compound; space group; case; theory; remark; result; lab value
trigonal ZrSnPtS₆; #163; -; GLLB-SC; -; directional harmonic mean hole mass ⟨1/m_h*⟩⁻¹ 1.481 m₀; -
tetragonal AgCu₂AsSe₄; #111; -; r2SCAN; doubtful: it relaxed to a cell whose proportions differ from the given one's by over 8%; DOS within ~0.2 eV of E_F 0.578 states/eV per atom; -
orthorhombic CrRuP; #62; at 5 GPa; r2SCAN; -; magnetization M 0.00 Bohr magnetons per atom; -
orthorhombic ordered Sn₀.₅Ge₀.₅O₂; #65; (100) biaxial strain, ε = -1.2%; r2SCAN; -; V/N 10.5 Å^3/atom; -
hexagonal RhCuAl₆; #187; -; PET-OMat-S (machine-learned potential); -; frequency of the lowest Γ-point optical mode (negative values denote imaginary frequencies) -144.0 cm⁻¹; -
Hf3Ti3CoSeS; P-6; +0.8% biaxial strain in the (0001) plane; PBEsol; -; "DOS within ~0.2 eV of E_F 0.602 states/eV per atom; strain energy per atom 1.695 meV per atom; mean in-plane normal stress in the tension-positive convention 1.831 GPa"; -
orthorhombic POCl₃; #31; -; r²SCAN+D4; doubtful: it includes the strain energy of another functional's geometry; enthalpy of formation -1.24 eV atom⁻¹; POCl3 (phase not stated): formation enthalpy -628.9 kJ/mol (298 K)
rhombohedral MgLa₂ZrO₆; #148; (0001) biaxial strain, ε = +1.5%; HSE06+BSE; doubtful; "E_b (lowest direct exciton) 0.668 eV; E_opt (first bright exciton) 5.250 eV"; -
trigonal Li₂PbF₆; #150; -; HISS; -; electron effective mass 0.99 m₀; -
tetragonal ordered Hf₀.₇₅Zr₀.₂₅O₂; #121; +2% (001) biaxial strain, out-of-plane dimension fixed; PBEsol; -; "strain energy per atom 16.27 meV per atom; mean in-plane normal stress in the tension-positive convention 11.37 GPa"; -
tetragonal SnHgZn₂S₄; #121; (001) biaxial strain, ε = -3%; HSE06; -; "a-axis lattice constant 5.532 Å; lattice constant c 12.46 Å; density ρ 5.038 g/cc; average distance from each atom to its closest neighbor 2.435 Å; shortest Zn–neighbor distance in the first coordination shell 2.360 Å; longest Zn bond length in the first coordination shell 2.360 Å"; -
tetragonal La₂Rh₄FeP₃; #115; -; r2SCAN; -; "speed of sound (shear waves, polycrystal) 2.864 km s⁻¹; Θ_D (elastic) 371.3 K"; -
trigonal BS; #164; -; PBEsol+D3; -; calculated minimum vertical band gap 3.078 eV; -
monoclinic Ge₆H₁₈F₂N₂Pd; #12; -; rVV10; -; calculated energy band gap 2.07 eV; -
tetragonal Fe₇Sn; #139; -; MN15-L; -; "DOS within ~0.2 eV of E_F 0.515 states/eV per atom; spin polarisation of the electronic states near the Fermi level -45.99 %; maximum local spin moment 2.829 Bohr magnetons"; -
tetragonal Ti₄CoHg₃; #123; -; r²SCAN+rVV10; -; V/N 17.1 Å^3/atom; -
Ir3Co4; Immm; at 6 GPa; SevenNet-0 (machine-learned potential); -; V/N 12.2 Å^3/atom; -
orthorhombic HRhS₂; #31; (010) biaxial strain, ε = +0.8%; r²SCAN+D3(BJ); -; "strain energy per atom 1.114 meV per atom; mean in-plane normal stress in the tension-positive convention 1.470 GPa"; -
ScAgOSe; P4/nmm; -; PBEsol; -; electron effective mass 0.22 m₀; -
triclinic NaCuI₆; #2; -; PBEsol; -; V/N 39.0 Å^3/atom; -
tetragonal Y₃Ru₂In; #123; -; TM; -; V/N 21.5 Å^3/atom; -
cubic ordered Mg₀.₂₅Cd₀.₇₅Po; #215; -; PET-MAD-S 1.6+D3(BJ) (machine-learned potential); -; frequency of the lowest Γ-point optical mode (negative values denote imaginary frequencies) 28.80 cm⁻¹; -
rhombohedral LiVC₂O₆; #148; -; PET-OMat-S (machine-learned potential); -; K_0 71 GPa; -
tetragonal TaWNb₂Si₄Sb₄; #107; -; PBEsol; -; K_0 152 GPa; -
RhIn2; Fm-3m; -; OFR2; -; enthalpy of formation -0.35 eV atom⁻¹; -
tetragonal Mn₃Fe₃Co₂Ni₂; #99; -; SevenNet-l3i5 (machine-learned potential); -; V/N 10.9 Å^3/atom; -
Sc4SiGe3; Cm; Imm2 order; r2SCAN; -; "a-axis lattice constant 8.027 Å; unit cell dimension b 7.482 Å; lattice constant c 5.407 Å; density ρ 4.689 g/cc; average distance from each atom to its closest neighbor 2.656 Å"; -
tetragonal TiV₂N; #129; -; PBEsol; -; frequency of the lowest Γ-point optical mode (negative values denote imaginary frequencies) 119.5 cm⁻¹; -
triclinic HfZr₂S₅Te; #1; 56% unlike-species pairs, P1 ordering; r²SCAN+D3(BJ); -; V/N 24.5 Å^3/atom; -
ordered W₀.₅Mo₀.₅O₃; -; 2D slab, biaxial strain ε_∥ = -0.8%; HSE06; -; calculated energy band gap 2.62 eV; -
orthorhombic SrPdNiGa₅; #44; -; PET-OMat-S (machine-learned potential); -; V/N 18.6 Å^3/atom; -
monoclinic Cu₂ZnSi₂; #12; (001) biaxial strain, ε = +1%; MACE-MPA-0 (machine-learned potential); -; "strain energy per atom 1.169 meV per atom; mean in-plane normal stress in the tension-positive convention 1.233 GPa"; -